bare W(110) surface, F atom (in F4W; bonded to W, and to W of the surface; F-W 1.99 Å, F-surface W 2.12 Å) of the adsorbed product of the step WF5* → WF4* + F* (earlier: WF6 dissociates at its bond to F), surface concentration Γ = 0.88 nm⁻² / r2SCAN+rVV10 (remark: the product may have lower forms) / height relative to the topmost heavy atom of the surface before adsorption 2.1 Å